According to r²SCAN ΔSCF on r²SCAN+rVV10 geometries, a C atom (in a molecule with no bond to the surface; bonded to 3 H and N; one of 2 alike) of intact adsorbed SiMe3(NMe2) on SiO₂(101) (α-cristobalite, single SiOH: 4.9 nm⁻²) (coverage 0.61 per nm²) (remark: its lab check passed, but had no case like this) has a C 1s core-electron binding energy (CEBE) from the adsorbate-free substrate's vacuum level on a scale anchored to one measured line of 291.21 eV.